DFT results

Formula, Space group, Case, Functional, Mean linear thermal expansion from 300 K to 1600 K in dynamics under a universal potential [10⁻⁶/K]
Ta5Ga3, I4/mcm, temperature: 1600, "PET-MAD, by classical dynamics", 8.4
MgZr2N3, Pnma, temperature: 1600, "PET-MAD, by classical dynamics", 9.3